{"formula": "C2H5Li2NO6S", "sg": "Pna2_1, no. 33", "xc": "r2SCAN+rVV10", "shear modulus [GPa]": 16.3, "Young's modulus [GPa]": 42.5, "Poisson ratio": 0.31, "density [g/cm³]": 2.03, "hydrostatic bulk modulus [GPa]": 36.5, "universal anisotropy index": 0.37}
{"formula": "C16H40Br6Mg4O5", "sg": "I-4", "xc": "r2SCAN+rVV10", "bulk over shear modulus": 1.86, "longitudinal sound speed [km/s]": 3.01, "transverse sound speed [km/s]": 1.69, "mean sound speed [km/s]": 1.88, "Debye temperature [K]": 251, "minimum lattice thermal conductivity [W/(m K)]": 0.72}